Calculated properties

Q: What does r²SCAN + harmonic transition-state theory give for a Si dangling bond (backed by three C) near the interface of nitrided SiO2 on the polar faces of 4H-SiC (0.7 Å into the 4H-SiC from interface 1, the Si face, (0001), of 4H-SiC against nitrided SiO2, total charge 0, reaction: Si-H → bare Si + H on a nearby anion) (remark: one path at one site in one model; only H's modes are counted; no tunnelling; the same calculation in HSE06 missed its lab check)?
A: The H/D KIE for the forward step at 125 °C is 0.8, the H/D KIE for the forward step at 400 °C is 1.0, the hydrogen-to-deuterium isotope effect on the backward reaction rate at 125 °C is 1.3 and the hydrogen-to-deuterium isotope effect on the backward reaction rate at 400 °C is 1.3.